First-principles data

[optB88-vdW] Ni3PtSi4 in Pm, Ag substituting for Ni (site 2 of 3), 1 in 12 (remark: doubtful: it includes the strain energy of another functional's geometry): substitution energy = 2.41 eV
[rVV10] calcite-type gallium borate, Sn_Ga defect, 1 out of 8 (remark: doubtful: it includes the strain energy of another functional's geometry): substitution energy = 2.13 eV
[MACE-MPA-0 (machine-learned potential)] rock-salt silver bromide in Fm-3m, #225, Se_Br defect, 1 out of 16: substitution energy = 0.90 eV
[r²SCAN] ordered Si0.5Ge0.5 in Pmma, #51, Bi_Ge defect (next to 2 Ge and 2 Si), 1 out of 16 (remark: doubtful: it includes the strain energy of another functional's geometry): substitution energy = 1.68 eV